Computed values

We ran HSE06 on Cu on Ti's site in anatase TiO2 [I41/amd] (charge 0, spin 3/2, about C2v symmetry, nucleus: Ti with 6 O at 1.81 to 2.10 Å, 3.15 Å from the atom with the most spin, mean of 2 alike) (remark: hardly checked against measurements for such a metal; a lower, rearranged state exists) and found that its ⁴⁷Ti Fermi contact term a_iso is 1.48 MHz and its ⁴⁷Ti anisotropic hyperfine coupling b (A∥ = a + 2b) is -0.14 MHz.